{"compound": "In2Ni6N", "space_group": "No. 225", "method": "DFT-r2SCAN", "Poisson's ratio (Voigt–Reuss–Hill average)": 0.356, "longitudinal acoustic velocity (polycrystalline average) [km s⁻¹]": 5.224, "shear sound speed (polycrystalline) [km s⁻¹]": 2.470, "θD from elastic constants [K]": 362.4}
{"compound": "CuGeF6", "space_group": "No. 2", "method": "GW (G0W0 from HSE06)", "calculated electronic band gap [eV]": 8.59}
{"compound": "CsIrS2", "space_group": "P-3m1", "method": "DFT-PBEsol", "softest optical mode frequency at q = 0 (negative if unstable) [cm-1]": 56.18, "mean electronic dielectric constant ε∞": 9.431, "polarization-averaged long-wavelength refractive index": 3.071}
{"compound": "Co3NiCu8", "space_group": "P-3m1", "method": "EAM (force field)", "softest optical mode frequency at q = 0 (negative if unstable) [cm-1]": 95.65}
{"compound": "ZnAg2Au", "space_group": "No. 12", "method": "DFT-PBEsol", "density of states N(E) averaged over approximately EF ± 0.4 eV [states/eV per atom]": 0.288}
{"compound": "ZnGe2", "space_group": "No. 225", "method": "r2SCAN+rVV10", "cell volume per atom [Å3/atom]": 18.9}
{"compound": "MoV5N6", "space_group": "No. 189", "method": "DFT-HSE06", "remark": "doubtful: it includes the strain energy of another functional's geometry", "ΔEf [eV/atom]": -1.22}
{"compound": "MgCN2", "space_group": "No. 166", "system": "+2% equibiaxial strain in (0001)", "method": "evGW@r2SCAN", "calculated electronic band gap [eV]": 6.96}
{"compound": "NaLiCdO2", "space_group": "C2/m", "system": "+2.25% biaxial strain in the (001) plane", "method": "HSEsol", "calculated electronic band gap [eV]": 2.40}
{"compound": "AlMoTi2N2", "space_group": "No. 44", "system": "external pressure of 8 GPa", "method": "PET-MAD-S 1.6 (machine-learned potential)", "cell volume per atom [Å3/atom]": 11.5}
{"compound": "TiHfSSe3", "space_group": "No. 156", "system": "external pressure of 1.5 GPa", "method": "MS2", "density of states N(E) averaged over approximately EF ± 0.2 eV [states/eV per atom]": 0.099}
{"compound": "AlGa2NP2", "space_group": "No. 119", "system": "-3.6% (001) biaxial strain, out-of-plane dimension fixed", "method": "DFT-r2SCAN", "calculated direct band gap [eV]": 0.912}